[r2SCAN meta-GGA] IrPd3In4 (P4/mmm), neutral In vacancy (next to 6 In and 8 Pd), 32-atom cell: density of states within about 0.4 eV of the Fermi energy = 0.348 states/eV per atom
[MACE-MPA-0 (machine-learned potential)] PdNiP (P4/nmm), (100) surface, 10.7 Å film: surface energy per unit area = 0.91 J m-2
[DFT (PBEsol)] W3GaAl3Ge2 (C2), Zn substituting for Al (next to 3 Ga, 2 Ge and 5 W), 1 in 9: density of states within about 0.4 eV of the Fermi energy = 0.317 states/eV per atom
[r2SCAN meta-GGA] In7GaTe8 (C2), neutral Te vacancy (site 4 of 4), 32-atom cell: calculated E_gap (HOMO-LUMO) = 0.000 eV
[SG4] Ca2MgPd4Sb3 (P-4m2, No. 115), cadmium substitutional on calcium, 1 in 8: density of states within about 0.4 eV of the Fermi energy = 0.495 states/eV per atom
[r2SCAN+rVV10] NbRhCo2 (P4/mmm), Fe substituting for Rh, 1 in 8: substitution energy = -0.18 eV
[r2SCAN meta-GGA] In8P3As4Sb (R3m, No. 160), neutral copper interstitial, 48-atom cell: largest host-atom relaxation distance = 0.118 Å
[r2SCAN meta-GGA] Ti4Nb3Pt2 (P-3m1), (10-10) surface, 7.7 Å film: density of states within about 0.2 eV of the Fermi energy = 0.870 states/eV per atom
[rev-vdW-DF2] ZrSnMoSe6 (P-31c): crystallographic density Dx = 5.948 g/cm³, ⟨dNN⟩ = 2.606 Å, lattice parameter a = 6.588 Å, length of lattice vector c = 11.58 Å, avg. distance from Sn to its 6 NNs = 2.807 Å, avg. distance from Mo to its 6 NNs = 2.565 Å
[SCAN] BiInSe3 (Pnma, No. 62), (100) slab, 14.7 Å film (remark: doubtful: it includes the strain energy of another functional's geometry): surface energy per unit area = 0.37 J m-2
[HSE03] Zr2In (C2/m, No. 12), (001) slab, 13.8 Å film: E_vac − EF = 3.58 eV
[r2SCAN meta-GGA] Au13Cu3 (Amm2, No. 38), neutral gold-site vacancy (site 2 of 7), 32-atom cell, Au-rich: formation enthalpy = 0.45 eV
[r2SCAN meta-GGA] Al2Ga3NP4 (C2, No. 5): volume = 18.0 Å³ per atom
[r2SCAN meta-GGA] Mg5HfAg4 (P4/mmm, No. 123), neutral silver-site vacancy (12-fold site), 40-atom cell, from the pure elements: formation enthalpy = 0.89 eV
[LDA+U] BaCrO4 (barium chromate) (Cmcm, No. 63): effective mass of electrons = 1.39 m0
[r2SCAN meta-GGA] SrNiSiN (P4/nmm, No. 129), (100) slab, 3.7 Å film: surface energy per unit area = 1.28 J m-2
[PET-OMat-S (machine-learned potential)] AgIn4 (I4/mmm, No. 139), neutral indium-site vacancy (next to 4 Ag and 8 In), 25-atom cell, Ag-rich: formation enthalpy = 0.25 eV
[r2SCAN meta-GGA] LaAu5Ga2Sn (P4/mmm, No. 123), copper substitutional on gallium, 1 in 8: lattice parameter a = 4.546 Å, length of lattice vector c = 8.744 Å, avg. dopant–NN distance (5 neighbors) = 2.532 Å, change in average atomic volume = -0.442 %
[HSE06 hybrid DFT] GdVO4 (gadolinium vanadate) (I4_1/amd, No. 141), chlorine substitutional on oxygen, 1 in 24: calculated E_gap (HOMO-LUMO) = 2.624 eV, total spin moment ms of the cell = 43 μB, maximum local spin moment = 6.951 μB
[r2SCAN meta-GGA] SrCu2Sn (P6_3/mmc, No. 194), (11-20) slab, 8.8 Å film: E_vac − EF = 3.59 eV
[r2SCAN meta-GGA] YRh2Sn (I4/mmm, No. 139), (100) slab, 8.9 Å film: calculated band gap Eg = 0.00 eV
[DFT (PBEsol)] YTaN2 (Pnma), La substituting for Y, 1 in 8: substitution energy = 1.02 eV
[r2SCAN+D3(BJ)-ATM] ZnIn2VO6 (P1, No. 1), fluorine substitutional on oxygen (site 3 of 6), 1 in 18 (remark: doubtful: it includes the strain energy of another functional's geometry): substitution energy = -0.75 eV
[r2SCAN meta-GGA] Ti2Al (Pnma, No. 62), (010) slab, 9.0 Å film: ⟨dNN⟩ = 2.764 Å, extent of the slab's atomic coordinates along the surface normal = 6.835 Å, shortest interatomic distance = 2.759 Å
[r2SCAN meta-GGA] ScIr6Si4 (P-6m2, No. 187), arsenic substitutional on silicon (6-fold site), 1 in 12: substitution energy = 1.19 eV
[HISS] K2N2F (P-1, No. 2), phosphorus substitutional on nitrogen, 1 in 14: density of states within about 0.4 eV of the Fermi energy = 0.160 states/eV per atom
[HSE06 hybrid DFT] Hg2Zn3Te5 (Cm, No. 8), (010) slab, 8.8 Å film: surface energy per unit area = 0.19 J m-2
[r2SCAN meta-GGA] LiCaN (P4_2/mmc, No. 131), neutral calcium-site vacancy, 24-atom cell, from the pure elements: formation enthalpy = 5.25 eV
[HSE06 hybrid DFT] TlPbBr3 (Cmcm), (110) surface, 12.4 Å film: calculated band gap Eg = 3.61 eV
[DFT (PBEsol)] SrPd2SiAs (I4mm, No. 107): density of states within about 0.4 eV of the Fermi energy = 0.496 states/eV per atom
[TASK] Pt3Pd (P6_3/mmc, No. 194), (0001) slab, 9.3 Å film (remark: doubtful): density of states within about 0.2 eV of the Fermi energy = 1.655 states/eV per atom
[HSE06 hybrid DFT] CdSnO2 (P21/m), (100) surface, 11.9 Å film: electron affinity (EA) = 2.90 eV